MACE-MPA-0 (machine-learned potential) predicts that AlAs<sub>3</sub>In<sub>2</sub>SbTl (No. 8) has a formation energy per atom of -0.15 eV per atom.